DFT (PBEsol) run on Hf5TiSi4 (P4/m) finished: density of states within about 0.4 eV of the Fermi energy = 0.719 states/eV per atom, E_mix (ref. Hf₃Si₂ and Ti₃Si₂, both P4/mbm) = 4.026 meV atom⁻¹